GGA-PBE run on indium gallium scandium nitride InGaSc2N4 [R3m, #160], biaxially strained by -1.5% in the (0001) plane finished: hole conductivity effective mass (directional harmonic mean) = 0.551 m_e, energy difference ΔE with respect to the unstrained lattice = 5.854 meV/atom, half-trace of the in-plane stress tensor (compression negative) = -4.318 GPa
GGA-PBE run on lithium silver oxide LiAg3O2 [Ibam, #72], shear strain of +2.25% between the [010] and [001] directions finished: hole conductivity effective mass (directional harmonic mean) = 0.515 m_e
rSCAN run on ilmenite-type calcium stannate (remark: doubtful) finished: hole conductivity effective mass (directional harmonic mean) = 2.230 m_e
GGA-PBEsol run on ZrSi2O6 [C222, #21] (remark: doubtful) finished: hole conductivity effective mass (directional harmonic mean) = 1.905 m_e
PW91 run on BeCd3S2Se2 [P3m1, #156], biaxially strained by +0.5% in the (11-20) plane finished: hole conductivity effective mass (directional harmonic mean) = 0.369 m_e
GGA-PBEsol run on TiGeSiO6 [P2, #3], biaxially strained by -1% in the (001) plane (remark: doubtful) finished: hole conductivity effective mass (directional harmonic mean) = 2.652 m_e
r²SCAN run on lithium tantalum niobium oxide Li2TaNbO6 [R3, #146] finished: hole conductivity effective mass (directional harmonic mean) = 1.865 m_e
GGA-PBE run on Cs2PtI6 (cesium platinum iodide) [Fm-3m, #225] (remark: doubtful) finished: hole conductivity effective mass (directional harmonic mean) = 0.915 m_e
GGA-PBE run on lead hafnium titanium oxide Pb2HfTiO6 [P4mm, #99], biaxially strained by +1.5% in the (100) plane finished: hole conductivity effective mass (directional harmonic mean) = 0.582 m_e, energy difference ΔE with respect to the unstrained lattice = 3.255 meV/atom, half-trace of the in-plane stress tensor (compression negative) = 2.706 GPa
DFT-LDA run on ordered Zr0.25Hf0.75O2 [Cm, #8] (remark: doubtful) finished: hole conductivity effective mass (directional harmonic mean) = 1.104 m_e
GGA-PBEsol run on GaSe, sheet finished: hole conductivity effective mass (directional harmonic mean) = 3.053 m_e, in-plane ⟨Y2D⟩ = 71.26 N/m
r²SCAN run on ZrGeSi2O8 [C2/m, #12] finished: hole conductivity effective mass (directional harmonic mean) = 1.510 m_e